Crystal & Case & Functional & Remark & Result \\
\hline
non-crystalline SiC hydrogenated to 42 at.% H (cell formula Si$_{40}$C$_{44}$H$_{60}$) & reaction Si-Si + CH3OH → Si-OCH3 + H-Si of one molecule with one Si-Si bond, selected typical bond: 2.47 Å, target Si coordination: 3 C and 1 Si, leaving Si coordination: 3 C and 1 Si, angles to the bond at the leaving atom: 94°, 119°, 126° & PBE0-D3(BJ) on r²SCAN+rVV10 geometries & barely checked against measurements; the glass is a bond-switching model; probably about 0.2 eV too low, to judge by coupled cluster on molecules & transition-state energy relative to the gas-phase molecule and pristine glass 2.82 eV; ΔE‡ relative to the molecule's lowest minimum beside the bond 1.00 eV \\
glassy Si$_2$N$_2$O & reaction Si-N + HCl → Si-Cl + H-N of one molecule with one Si-N bond, for one 1.87 Å bond chosen to give a low-energy product, with 1 O plus 3 N around the Si under attack and 3 Si around the leaving N, at 89° and 153° to the bond & r²SCAN+rVV10 & barely checked against measurements; a learned potential made the glass; probably about 0.2 eV too low, to judge by coupled cluster on molecules & transition-state energy relative to the gas-phase molecule and pristine glass 1.53 eV; ΔE‡ relative to the molecule's lowest minimum beside the bond 1.40 eV \\
P-doped silica glass (PSG, atomic P/Si = 1/8, Si$_{32}$P$_4$O$_{74}$ supercell) & reaction P=O + HCl → P(Cl)-OH of one molecule with one P=O bond, attack on P at one representative 1.45 Å double bond whose O is attached to 1 P, with P–O distances of 1.45, 1.57, 1.58 and 1.58 Å around the attacked atom & PBE0-D3(BJ) on r²SCAN+rVV10 geometries & barely checked against measurements; the glass is a bond-switching model; probably about 0.2 eV too low, to judge by coupled cluster on molecules & transition-state energy relative to the gas-phase molecule and pristine glass 1.51 eV; ΔE‡ relative to the molecule's lowest minimum beside the bond 1.67 eV \\
α-cristobalite SiO$_2$(101) terminated by 4.9 non-geminal single silanol groups per nm² & reaction O-H* + Cr(acac)3 → O-Cr(acac)2* + Hacac (first ligand exchange), 1.63 nm² surface cell & ωB97M-V//r²SCAN+rVV10 & r2SCAN+rVV10 missed its lab check on barriers; a structure isn't fully relaxed; the saddle may be that of another motion & apparent activation energy (TS relative to the separated reactants) -0.26 eV \\
amorphous As2Se3 & reaction Se-Se + H2 → Se-H + H-Se of one molecule with one Se-Se bond, at one 2.36 Å bond picked as typical, with the attacked Se bonded to 1 Se and 1 As, and the leaving Se to 1 Se and 1 As at an angle of 97° to the bond & PBE0-D3(BJ) on r²SCAN+rVV10 geometries & barely checked against measurements; a learned potential made the glass; other bonds change too; probably about 0.2 eV too low, to judge by coupled cluster on molecules & transition-state energy relative to the gas-phase molecule and pristine glass 1.49 eV; ΔE‡ relative to the molecule's lowest minimum beside the bond 1.12 eV \\
porous OSG (SiCOH) with CH3/Si = 2/3 (Si$_{27}$C$_{18}$O$_{45}$H$_{54}$ cell) & reaction Si-CH3 + HBr → Si-Br + CH4 of one molecule with one Si-CH3 bond, one bond selected for low E$_{TS}$, r = 1.84 Å, θ(Si–C–X) = 111°/111°/111°, nearest neighbors of attacked Si: 3 O and 1 C, of leaving C: 3 H and 1 Si & r²SCAN+rVV10 & barely checked against measurements; the glass is a bond-switching model; probably about 0.2 eV too low, to judge by coupled cluster on molecules & transition-state energy relative to the gas-phase molecule and pristine glass 1.28 eV; ΔE‡ relative to the molecule's lowest minimum beside the bond 1.68 eV \\
glassy Al$_2$SiO$_5$ & reaction Si-O + H2 → Si-H + H-O of one molecule with one Si-O bond, attack on Si with 4 O ligands, at one bond of length 1.57 Å selected for a low TS, leaving O attached to 1 Si and 1 Al at 147° relative to the bond & r²SCAN on r²SCAN+rVV10 geometries & barely checked against measurements; a learned potential made the glass; other bonds change too; probably about 0.2 eV too low, to judge by coupled cluster on molecules; the search is unsure in glasses with a metal; the highest of 2 saddles; the attacked bond doesn't fully break & transition-state energy relative to the gas-phase molecule and pristine glass 1.58 eV; ΔE‡ relative to the molecule's lowest minimum beside the bond 1.38 eV \\
hydroxylated monoclinic ZrO2(-111), with 2.3 terminal OH, 2.3 bridging OH and 2.3 H2O per nm² & reaction O-H* + MgCp2 → O-Mg(C5H5)* + CpH (first ligand exchange), 1.33 nm² cell & rev-vdW-DF2//r²SCAN+rVV10 & r2SCAN+rVV10 missed its lab check on barriers; a higher saddle may lie on the way & apparent activation energy (TS relative to the separated reactants) -0.78 eV; backward barrier from the adsorbed products 0.72 eV \\
glassy La$_2$Si$_2$O$_7$ & reaction La-O + NH3 → La-NH2 + H-O of one molecule with one La-O bond, one bond selected for low E$_{TS}$, r = 2.36 Å, CN(attacked La) = 7 O, CN(leaving O) = 3 La, θ(La–O–La) = 109° and 110° relative to the bond & PBE0-D3(BJ) on r²SCAN+rVV10 geometries & barely checked against measurements; a learned potential made the glass; other bonds change too; probably about 0.2 eV too low, to judge by coupled cluster on molecules; the search is unsure in glasses with a metal; the attacked bond doesn't fully break & transition-state energy relative to the gas-phase molecule and pristine glass 0.24 eV; ΔE‡ relative to the molecule's lowest minimum beside the bond 0.27 eV \\
glassy InGaZnO$_4$ & reaction Ga-O + H2O → Ga-OH + H-O of one molecule with one Ga-O bond, avg. over 3 typical bond sites & r²SCAN on r²SCAN+rVV10 geometries & barely checked against measurements; a learned potential made the glass; probably about 0.2 eV too low, to judge by coupled cluster on molecules; the search is unsure in glasses with a metal; many such bonds gave no path; at some sites the attacked bond doesn't fully break; at some sites it includes a lasting rearrangement of the glass; at some sites a higher saddle may lie on the way & transition-state energy relative to the gas-phase molecule and pristine glass 1.51 eV \\
glassy CaMgSi$_2$O$_6$ & reaction Ca-O + H2 → Ca-H + H-O of one molecule with one Ca-O bond, lowest located in a site search for this bond type & PBE0-D3(BJ) on r²SCAN+rVV10 geometries & barely checked against measurements; a learned potential made the glass; probably about 0.2 eV too low, to judge by coupled cluster on molecules; the search is unsure in glasses with a metal; the attacked bond doesn't fully break & transition-state energy relative to the gas-phase molecule and pristine glass 0.77 eV \\
glassy La$_2$Hf$_2$O$_7$ & reaction Hf-O + NH3 → Hf-NH2 + H-O of one molecule with one Hf-O bond, at a representative 2.02 Å Hf–O bond, with the attacked Hf coordinated by 6 O, and the leaving O by 2 Hf and 1 La at 104° and 138° to that bond & PBE0-D3(BJ) on r²SCAN+rVV10 geometries & barely checked against measurements; a learned potential made the glass; other bonds change too; probably about 0.2 eV too low, to judge by coupled cluster on molecules; the search is unsure in glasses with a metal; the attacked bond doesn't fully break & transition-state energy relative to the gas-phase molecule and pristine glass 2.15 eV \\
Si$_{36}$O$_{75}$H$_6$ model of amorphous SiO$_2$ with a 1:6 OH-to-Si ratio & reaction Si-OH + CH3OH → Si-OCH3 + H2O of one molecule with one Si-OH bond, at one typical 1.61 Å bond of the attacked SiO4 unit, leaving O attached to 1 H and 1 Si, its other bond at 123° to this one & r²SCAN+rVV10 & barely checked against measurements; the glass is a bond-switching model; probably about 0.2 eV too low, to judge by coupled cluster on molecules & transition-state energy relative to the gas-phase molecule and pristine glass 0.98 eV \\
glassy GeSe$_2$ & reaction Ge-Se + H2S → Ge-SH + H-Se of one molecule with one Ge-Se bond, at a typical Ge–Se–Ge linkage of 102°, breaking bond 2.36 Å, target Ge bonded to 4 Se, leaving Se to 2 Ge & r²SCAN on r²SCAN+rVV10 geometries & barely checked against measurements; a learned potential made the glass; probably about 0.2 eV too low, to judge by coupled cluster on molecules & transition-state energy relative to the gas-phase molecule and pristine glass 1.34 eV; ΔE‡ relative to the molecule's lowest minimum beside the bond 0.59 eV \\
glassy GeSe & reaction Ge-Ge + H2S → Ge-SH + H-Ge of one molecule with one Ge-Ge bond, single reaction site chosen for low E$_{TS}$, 2.6 Å bond, first shell of attacked Ge: 2 Se and 1 Ge, of leaving Ge: 2 Se and 2 Ge, θ at the leaving atom = 103°, 110° and 127° relative to the bond & rev-vdW-DF2 on r²SCAN+rVV10 geometries & barely checked against measurements; a learned potential made the glass; other bonds change too; probably about 0.2 eV too low, to judge by coupled cluster on molecules; includes a lasting rearrangement of the glass & transition-state energy relative to the gas-phase molecule and pristine glass 0.72 eV \\
methyl-terminated OSG (SiCOH) with Me/Si = 1.0 (Si$_{22}$C$_{22}$O$_{33}$H$_{66}$ cell) & reaction Si-O + CH3OH → Si-OCH3 + H-O of one molecule with one Si-O bond, site selected for a low-lying product state, Si–O distance 1.63 Å, first shell of 4 O for the attacked Si and 2 Si for the leaving O, Si–O–Si = 128° & r²SCAN on r²SCAN+rVV10 geometries & barely checked against measurements; the glass is a bond-switching model; probably about 0.2 eV too low, to judge by coupled cluster on molecules & transition-state energy relative to the gas-phase molecule and pristine glass 2.00 eV; ΔE‡ relative to the molecule's lowest minimum beside the bond 1.75 eV \\